{"formula": "interface of GaAs0.1875P0.625Sb0.1875 with Al0.4375Ga0.5625P0.625Sb0.375, pseudomorphic on GaAs(001)", "xc": "HSE06 + SOC", "remark": "the electron barrier from the first layer into the second and hole barrier from the first layer into the second missed their lab checks", "electron barrier from the first layer into the second [eV]": -0.110}
{"formula": "In7Bi", "sg": "I4/mmm, No. 139", "xc": "r²SCAN", "energy above hull [meV/atom]": 65}
{"formula": "CaCrCoP2", "sg": "I-4m2", "xc": "r2SCAN + SOC", "orbital moments (spins along c, Co) [μB]": 0.028, "orbital moments (spins along a, Co) [μB]": 0.024}
{"formula": "Y2Pt3AuSi4", "sg": "P-4m2, No. 115", "case": "gold-197 Mössbauer spectra", "xc": "r²SCAN", "quadrupole splitting (Au) [mm/s]": -0.92, "field gradient Vzz (Au) [×10²¹ V/m²]": -8.71, "field gradient's asymmetry (Au)": 0.00}
{"formula": "Sc4IrSb", "sg": "P21/m", "case": "193Ir Mössbauer spectrum", "xc": "r²SCAN", "quadrupole splitting (Ir) [mm/s]": -2.37, "field gradient Vzz (Ir) [×10²¹ V/m²]": -14.7, "field gradient's asymmetry (Ir)": 0.53}
{"formula": "BaMgBiF", "sg": "P4/nmm, No. 129", "case": "vacant Mg site, growth conditions giving the lowest defect formation energy", "xc": "r2SCAN+rVV10 with HSE06 band edges", "remark": "further charges may be stable", "formation energy with Fermi level at valence band top (charge 0) [eV]": 1.89}
{"formula": "NiP2O7", "sg": "P21", "xc": "r2SCAN+U", "rms displacement at 298 K (Ni, a) [Å]": 0.056, "rms displacement at 298 K (Ni, b) [Å]": 0.059, "rms displacement at 298 K (Ni, c) [Å]": 0.059, "rms displacement at 298 K (P, a) [Å]": 0.061, "rms displacement at 298 K (P, b) [Å]": 0.066, "rms displacement at 298 K (P, c) [Å]": 0.065}
{"formula": "wittichenite BiCu3S3", "xc": "r²SCAN", "electron polaron mass [m_e]": 0.86}
{"formula": "Fr2AgNiF6", "sg": "I4/mmm", "xc": "r2SCAN+U shifted to the HSE06 gap", "direct absorption at 589 nm [per μm]": 18}
{"formula": "Ba2MnCrO6", "sg": "C2/m", "xc": "r2SCAN + SOC", "magnetic anisotropy constant [MJ/m³]": 0.21, "magnetic anisotropy energy [meV per magnetic atom]": 0.089}
{"formula": "Au2SeBr6", "sg": "C2/c, No. 15", "xc": "r2SCAN+rVV10", "field gradient Vzz (Au) [×10²¹ V/m²]": -30.2, "field gradient's asymmetry (Au)": 0.27, "quadrupole coupling size (Au) [MHz]": 399, "highest NQR line (Au) [MHz]": 202}
{"formula": "hafnium carbodiimide (Hf(CN2)2)", "sg": "Pbcn, No. 60", "case": "conduction-band electrons", "xc": "HSE06 + SOC", "highest power factor over relaxation time (900 K) [×10¹⁰ W/(m K² s)]": 34}